Computed values

At the r²SCAN level, ZnGeF6 (Fm-3m, cubic) shows an enthalpy of formation of -2.6 eV atom⁻¹.
At the r²SCAN level, LaPd2Al2 (P4/nmm, tetragonal) shows a crystallographic density D_x of 6.83 g/cm3, a formation energy ΔE_cp relative to the most competing phases of 0 meV/atom, an energy of cohesion of 4.75 eV atom⁻¹ and a D(E_F) of 0.71 per eV per atom.
At the r²SCAN level, CaZn2As2 (P-3m1, trigonal) shows an enthalpy of formation of -0.8 eV atom⁻¹.
According to HSE, Mg2Sn3O8 (P6_3mc, hexagonal) has a calculated bandgap energy of 4.0 eV.
At the r2SCAN+rVV10 level, the (01-12) surface of As3Se2 (R-3m) shows an electron work function of 4.8 eV.
According to r2SCAN+rVV10, Bi3GaO6 (Cmc2_1, orthorhombic) has a crystallographic density D_x of 8.79 g/cm3, a formation energy ΔE_cp relative to the most competing phases of 58 meV/atom and an energy of cohesion of 4.27 eV atom⁻¹.
At the r²SCAN level, the (0001) surface plane of In15SnO24 (R-3, rhombohedral) shows a surface energy γ of 0.9 J m-2.
According to r²SCAN, the neutral point defect Va(N) in Zr4CuN2 (I4/mmm, tetragonal) has a ΔM_tot per vacancy of 0.00 Bohr magnetons.
At the r2SCAN+U level, LiNiNbO4 (P4_322, tetragonal) shows a modulus of rigidity (G) of 59 GPa and a Young's modulus of 153 GPa.
According to r²SCAN, a neutral Ni vacancy in NiGaSn (F-43m) has a ΔM_tot per vacancy of 0.00 Bohr magnetons.
According to r²SCAN, the (120) surface plane of Zn2InPN4 (Pmn2_1, orthorhombic) has a surface energy γ of 1.4 J m-2.
According to r²SCAN, the (10-11) surface plane of alpha-Co (P6_3/mmc, hexagonal) has a surface energy γ of 2.5 J m-2. Measurements on Co (β (HCP), P63/mmc) find a mean surface energy of 2.1 J/m².